DFT results

When NbIr3Al2 [P4/mmm] is calculated with r²SCAN, the volume is 14 Å³ per atom.